DFT results

formula & symmetry & system & theory & remark & result \\
\hline
Ca2SeBr2 & P-3m1 & - & r2SCAN+rVV10 & - & energy of exfoliation 11.2 meV/Å²; layer exfoliation energy (ΔE_exf) 34 meV atom⁻¹; monolayer ionization energy 7.02 eV; single-layer electron affinity 3.29 eV \\
La2ScAlO6 & P21/c & Zr dopant on a Sc site, in the growth that favours it most & r2SCAN with HSE06 band edges & further charges may be stable & defect formation energy at the valence band maximum (q = +1) -3.96 eV; defect formation energy at the valence band maximum (q = -1) 6.94 eV \\